Simulation summary

HISS run on oxygen vacancy near the a-SiO₂/a-InGaZnO₄ interface (model 2), distance from interface 1 into the amorphous InGaZnO₄: 0.5 Å (remark: one site in one model; a metastable level in HSE06; the glass itself may hold the carrier; includes a wider rearrangement of the stack; the carrier is trapped on other atoms nearby; the same calculation in HSE06 missed its lab check) finished: ε(-1/-2) − E_VBM, a-InGaZnO₄ = 3.14 eV